DFT results

Q: What does r2SCAN give for substitutional Au on the B site at the B-core 90° Shockley partial in boron arsenide in F-43m, no. 216 (Burgers vector 1/6⟨112⟩, line along ⟨110⟩, glide plane (111), core structure: glide set, with the double-period reconstruction, one defect per 13.5 Å of line)?
A: The d_min(Au–X) in bulk, X = any neighboring atom, charge state -1 is 2.35 Å, the net charge on the gold atom from Löwdin population analysis, for the bulk defect with total charge -1 is 0.70 e and the Hirshfeld magnetic moment of Au in the bulk in charge state -1 is 0.22 μ_B.